wurtzite zinc monoxide, Zn-site Cu next to O-site S, charge +1, spin 1, about Cs symmetry, nucleus: Zn with 3 O at 1.94 to 1.95 Å and 1 S at 2.29 Å, 3.72 Å from the atom with the most spin, mean of 2 alike | r²SCAN on HSE06 geometries (remark: another electronic state than HSE06's) | zinc-67 nuclear quadrupole coupling constant (NQCC) 16.5 MHz | ∫(ρ↑ − ρ↓) dV over the atom's Voronoi cell 0.011 electrons